Simulation summary

1. bare TiN(100), reaction Mo(CO)6 → Mo(CO)5* + CO* at a full inhibitor layer of butanal (bound by butanal → C4H7O* + ½ H2; 5.6 per nm²), 1.78 nm² cell: r2SCAN+rVV10 (remark: not checked against measurements) reaction energy from the separated reactants to the adsorbed products 1.46 eV
2. bare tungsten(110), reaction [C4H9S]* + SiH2I2 → I* + [C4H9S]SiH2I* at a full inhibitor layer of butanethiol (bound by BuSH → C4H9S* + ½ H2; 6.1 per nm²), less one molecule per cell,, 1.48 nm² supercell, gas pressure 10 Pa: transition-state theory on optB88-vdW//r2SCAN+rVV10 (remark: not checked against measurements; a product has no bond to the surface, and might desorb; from a constrained structure, not a true saddle; other bonds change too; the reference layer relaxed to a lower form; the top may be a constrained point on the way into the layer; with estimated vibrations) log10 of the site-normalized net reaction rate in s⁻¹ at 250 °C, with competing channels neglected 1.8, log10 of the site-normalized net reaction rate in s⁻¹ at 400 °C, with competing channels neglected 1.4, log10 of the site-normalized net reaction rate in s⁻¹ at 550 °C, with competing channels neglected 0.5
3. bare ruthenium(0001), reaction Ru(acac)3 → Ru(acac)2* + acac* (Ru(acac)3 = tris(acetylacetonato)ruthenium) at a full inhibitor layer of aniline (bound by aniline → C6H6N* + ½ H2; 1.9 per nm²), less one molecule per cell,, 1.57 nm² supercell, gas pressure 10 Pa: transition-state theory on rev-vdW-DF2//r2SCAN+rVV10 (remark: not checked against measurements; with estimated vibrations) Arrhenius activation energy at 250 °C, relative to the adsorbed state 0.94 eV, log10 of the first-order rate constant for reaction of the adsorbed species, in s⁻¹, at 250 °C 4.0, base-10 logarithm of the per-site forward rate in s⁻¹ at 250 °C, assuming no reverse reaction 3.7
4. non-crystalline HfO₂ with 6.7 surface OH groups per square nanometer, reaction O-H* + ZnEt2 → O-ZnEt* + C2H6 (ZnEt2 = diethylzinc) at a full inhibitor layer of butanethiol (bound by BuSH + OH* → C4H9S* + H2O; 3.3 per nm²), 1.19 nm² supercell, gas pressure 10 Pa: transition-state theory on optB88-vdW//r2SCAN+rVV10 (remark: not checked against measurements; one patch of a glass that a learned potential made; with estimated vibrations) log10 of the site-normalized net reaction rate in s⁻¹ at 150 °C, with competing channels neglected 1.9, log10 of the site-normalized net reaction rate in s⁻¹ at 250 °C, with competing channels neglected 1.3, log10 of the site-normalized net reaction rate in s⁻¹ at 350 °C, with competing channels neglected 0.9
5. bare copper(111), reaction Ru(tmm)(CO)3 → Ru(tmm)(CO)2* + CO* (Ru(tmm)(CO)3 = tricarbonyl(trimethylenemethane)ruthenium) at a full inhibitor layer of pyridine (bound by pyridine → C5H4N* + ½ H2; 4.7 per nm²), 1.48 nm² supercell, gas pressure 10 Pa: transition-state theory on rev-vdW-DF2//r2SCAN+rVV10 (remark: not checked against measurements; a higher saddle may lie on the way; a surface atom is drawn up, over an unknown barrier; an unconfirmed saddle; with estimated vibrations) log10 of the first-order rate constant for reaction of the adsorbed species, in s⁻¹, at 250 °C -13.2, log10 of the reverse rate constant in s⁻¹ at 250 °C 6.6, base-10 logarithm of the per-site forward rate in s⁻¹ at 250 °C, assuming no reverse reaction -23.5
6. methyl-functionalized amorphous SiO₂ (model of SiOCH) with 2.8 Si-CH₃/nm² and 1.4 OH/nm², reaction O-H* + CCTBA → O-Co2(CO)6(C6H10·H)* (CCTBA = dicobalt hexacarbonyl tert-butylacetylene), 1.45 nm² supercell, gas pressure 10 Pa: transition-state theory on rev-vdW-DF2//r2SCAN+rVV10 (remark: this method missed its lab check on sticking probabilities; a lower path may exist; one patch of a glass that a learned potential made; the slab may have a lower form; with estimated vibrations) log10 of the first-order rate constant for reaction of the adsorbed species, in s⁻¹, at 250 °C -7.2